Formula; Symmetry; Method; Result
Pt₉Ga₃B₄; P6̄2c, No. 190; r2SCAN meta-GGA; "average QTAIM atomic volume of Pt 17.4 Å³; average QTAIM atomic volume of Ga 11.3 Å³; average QTAIM atomic volume of B 6.4 Å³"
Y₃N₂S; P3̄m1, No. 164; r2SCAN meta-GGA; "average QTAIM atomic volume of Y 13.8 Å³; average QTAIM atomic volume of N 16.9 Å³; average QTAIM atomic volume of S 24.8 Å³"
K3Na2BiF9; P-3m1; r2SCAN meta-GGA; "average QTAIM atomic volume of K 21.1 Å³; average QTAIM atomic volume of Na 7.5 Å³; average QTAIM atomic volume of Bi 14.6 Å³; average QTAIM atomic volume of F 17.6 Å³"
Ac₂BiN; P4/nmm, No. 129; r2SCAN+rVV10; "average QTAIM atomic volume of Ac 26.7 Å³; average QTAIM atomic volume of Bi 52.4 Å³; average QTAIM atomic volume of N 16.6 Å³"
SnTe₅; C2/m, No. 12; r2SCAN+rVV10; "average QTAIM atomic volume of Sn 21.1 Å³; average QTAIM atomic volume of Te 35.5 Å³"
Sr₃Au₈Bi; R3m, No. 160; r2SCAN meta-GGA; "average QTAIM atomic volume of Sr 18.2 Å³; average QTAIM atomic volume of Au 23.4 Å³; average QTAIM atomic volume of Bi 29.4 Å³"
La₆Ir₃As; P2₁/m, No. 11; r2SCAN meta-GGA; "average QTAIM atomic volume of La 25.5 Å³; average QTAIM atomic volume of Ir 35.2 Å³; average QTAIM atomic volume of As 36.6 Å³"
Sc₃Co₂In; P4/mmm, No. 123; r2SCAN meta-GGA; "average QTAIM atomic volume of Sc 11.6 Å³; average QTAIM atomic volume of Co 22.0 Å³; average QTAIM atomic volume of In 29.0 Å³"
C₁₄H₉Cl₂N; P1̄, No. 2; r2SCAN+rVV10; "average QTAIM atomic volume of C 9.7 Å³; average QTAIM atomic volume of H 6.5 Å³; average QTAIM atomic volume of N 15.7 Å³; average QTAIM atomic volume of Cl 31.0 Å³"
C₂₄H₂₄N₁₀O₈Zn; P1̄, No. 2; r2SCAN+rVV10; "average QTAIM atomic volume of Zn 9.1 Å³; average QTAIM atomic volume of C 10.1 Å³; average QTAIM atomic volume of O 15.3 Å³; average QTAIM atomic volume of N 12.7 Å³; average QTAIM atomic volume of H 5.3 Å³"
Y₈AuSe₄S₃; R3̄m, No. 166; r2SCAN meta-GGA; "average QTAIM atomic volume of Y 15.8 Å³; average QTAIM atomic volume of Au 35.5 Å³; average QTAIM atomic volume of Se 31.8 Å³; average QTAIM atomic volume of S 27.9 Å³"
alpha-tristrontium phosphate; R3̄m, No. 166; r2SCAN meta-GGA; "average QTAIM atomic volume of Sr 15.9 Å³; average QTAIM atomic volume of P 2.7 Å³; average QTAIM atomic volume of O 14.1 Å³"
RaAl₂(CO₃)₂(OH)₄·3H₂O; P1̄, No. 2; r2SCAN+rVV10; "average QTAIM atomic volume of Ra 27.2 Å³; average QTAIM atomic volume of Al 3.2 Å³; average QTAIM atomic volume of H 1.8 Å³; average QTAIM atomic volume of C 3.0 Å³; average QTAIM atomic volume of O 14.9 Å³"
VIr₂Pt; Ama2, No. 40; r2SCAN meta-GGA; "average QTAIM atomic volume of V 8.5 Å³; average QTAIM atomic volume of Ir 15.8 Å³; average QTAIM atomic volume of Pt 16.0 Å³"
ZrNi2Pt; I-4m2; r2SCAN meta-GGA; "average QTAIM atomic volume of Zr 11.9 Å³; average QTAIM atomic volume of Ni 12.6 Å³; average QTAIM atomic volume of Pt 19.6 Å³"
Mg₂Mn₃O₈; C2/m, No. 12; r2SCAN+U; "average QTAIM atomic volume of Mg 5.1 Å³; average QTAIM atomic volume of Mn 6.5 Å³; average QTAIM atomic volume of O 12.7 Å³"